Calculated properties

At the SevenNet-l3i5 (machine-learned potential) level, tetragonal Al2YTiO6 (No. 121) shows an enthalpy of formation of -2.93 eV per atom. According to revPBE, hexagonal GaP (under +1.8% shear between [0001] and [11-20]) has a strain energy per atom of 0.888 meV/atom and a shear stress of 0.743 GPa. At the PW91 level, MnLi2Sn (Fm-3m) shows a magnetic moment of 1.08 Bohr magnetons per atom. According to SevenNet-0 (machine-learned potential), TiO2-B ((001)-plane biaxial strain: -2%) has a strain energy per atom of 9.453 meV/atom and a mean in-plane stress σ∥ (positive = tensile) of -6.237 GPa. At the MACE-MPA-0 (machine-learned potential) level, hexagonal CuNb (No. 187) shows a volume of 15.8 Å3/atom. At the DFT-PBE level, HfMoP2 (Imm2) (-3.6% uniaxial strain along [100], other dimensions held) shows a mean NN distance of 2.478 angstrom, a distance from hafnium to the closest atom in its first coordination shell of 2.565 angstrom and a longest Hf–neighbour distance in the first coordination sphere of 2.598 angstrom. According to PET-OMat-S (machine-learned potential), tetragonal Al2GaInN4 (No. 111) (uniaxial strain ε = -2% along [100]) has a strain energy per atom of 2.345 meV/atom and a σ_uniaxial (tensile > 0) of -3.025 GPa. According to PBE+U, monoclinic EuGdP6 (No. 12) has a volume of 20.6 Å3/atom.